formula & space group & system & theory & remark & result \\
\hline
HfZr6In & P4/mmm & neutral In interstitial, 32-atom cell & r²SCAN+SOC & - & near-Fermi-level density of states (DOS, window half-width ≈ 0.4 eV) 1.073 states/eV per atom \\
Ag2 Cd1 Se1 Si1 Te3 (010) surface & Cm & 13.1 Å film & DFT (PBEsol) & - & ionisation energy 5.23 eV \\
Mo2 Se4 Te2 W1 & Cm & nanosheet, 2 layers & HSE06+D3(BJ) & - & computed energy gap 1.28 eV \\
KCrOsO6 & P312 & - & HSEsol & not the ground state & computed energy gap 0.70 eV \\
Se2 Sn1 Ta1 (11-20) surface & P6_3/mmc & 6.8 Å film & r2SCAN meta-GGA & - & mean nearest-neighbor separation 2.632 Å; separation of the film's two opposite outermost atomic planes 5.431 Å; minimum interatomic distance 2.456 Å \\
C5 Ta2 W3 & Amm2 & - & r2SCAN meta-GGA & - & cell parameter a 2.847 Å; lattice parameter b 14.81 Å; cell length c 5.131 Å \\
Pd5 Se1 Sn1 & P4/mmm & Pb_Sn center, 1 in 4 & r2SCAN meta-GGA & - & near-Fermi-level density of states (DOS, window half-width ≈ 0.4 eV) 0.543 states/eV per atom \\
Cu2 In1 O4 Sc1 & R-3m & O_i^0 center, 32-atom cell & DFT (PBEsol) & - & displacement d_max of the most displaced host atom 0.353 Å \\
Fe7Si & I4/mmm & (100) surface, 3.9 Å film & PET-OMat-S (machine-learned potential) & - & specific surface energy 2.35 J m-2 \\
Cd1 Pb1 S4 Sn2 & Pm & Va_Sn^0 center (3-fold site), 32-atom cell, from the pure elements & LAK & doubtful: it includes the strain energy of another functional's geometry & formation energy -0.09 eV \\
Hf1 S2 Se2 Ta1 & P3m1 & Se_S^0 center (next to 3 Ta), 24-atom cell & HSE06+D3(BJ) & - & near-Fermi-level density of states (DOS, window half-width ≈ 0.4 eV) 0.283 states/eV per atom \\
In2 Mg1 O6 Sn1 & R3 & Va_Sn^0 center, 40-atom cell & HSE06 hybrid DFT & - & computed largest energy gap near the Fermi level 1.204 eV; computed energy gap between occupied and unoccupied states 0.352 eV; net spin magnetization integrated over the cell 4 μ_B; largest local spin magnetic moment μ_spin 0.675 μ_B \\
CsRbCd2Sb2 & P-3m1 & Sn substituting for Sb, 1 in 8 & r²SCAN+D3(BJ) & doubtful: it includes the strain energy of another functional's geometry & energy of substitution 1.24 eV \\
Mg5 Pd6 Sn1 & P2/m & Li_Pd center (next to 7 Mg, 6 Pd and 1 Sn), 1 in 12 & HSE06 hybrid DFT & doubtful: it includes the strain energy of another functional's geometry & energy of substitution 1.15 eV \\
Li2 S4 Th1 Tl2 & C2/m & Bi_S center (next to 1 Li), 1 in 16 & r²SCAN+rVV10 & - & net spin magnetization integrated over the cell 1 μ_B; largest local spin magnetic moment μ_spin 0.362 μ_B \\
C1 Sb1 Ti6 & R-3 & Pb_Sb center, 1 in 4 & HSE06 hybrid DFT & - & near-Fermi-level density of states (DOS, window half-width ≈ 0.4 eV) 0.420 states/eV per atom \\